HSE06 gives one Cl atom replacing one O atom in amorphous In-Zn oxide (In:Zn atomic ratio 1:2) (site-averaged) (remark: a learned potential made the glass; not checked against measurements; the sites that gave a value needn't be typical; some of the neutral vacancies are shallow in r2SCAN, and may ionise in a larger cell) a Fermi level, counted upwards from the conduction band minimum, at which the ion takes two electrons and parts into a neutral O vacancy and a distant ion (charge +1) of 0.54 eV. r2SCAN predicts that Cl on O's site in amorphous In-Ga-Zn oxide (In:Ga:Zn = 1:3:2) (at an O site originally bonded to Ga at 1.82 Å, Zn at 1.99 Å, Zn at 2.00 Å, Zn at 2.02 Å) (remark: a learned potential made the glass; not checked against measurements; one site in one model) has a Fermi level, counted upwards from the conduction band minimum, at which the ion takes two electrons and parts into a neutral O vacancy and a distant ion (charge +1) of 0.18 eV.